Calculated properties

| compound | symmetry | case | theory | result |
|---|---|---|---|---|
| Al2CuPt3 | P3m1 | on the lattice of Ni3CuAl2 | PBEsol | elastic constant C33 729.7 GPa; elastic constant C44 124.7 GPa; Poisson's ratio (Hill) 0.359; longitudinal wave velocity of the polycrystalline aggregate 6.308 km s⁻¹; polycrystalline transverse sound velocity 2.957 km s⁻¹; Debye temperature (elastic) 435.9 K |
| AgCr2S4 | Fd-3m | spins up-up-down-down | LDA (VWN) | maximum spin magnetic moment on a single atom 2.361 μ_B; total energy with respect to the solution started from parallel spins 89.74 meV per Cr atom |
| Hf3SSe3Te2 | Cm | -1.6% biaxial strain in the (100) plane | LDA | density of states N(E) averaged over approximately E_F ± 0.2 eV 0.135 states/eV per atom |
| Mg3S2Se | P63mc | - | r2SCAN | E_f -1.59 eV/atom |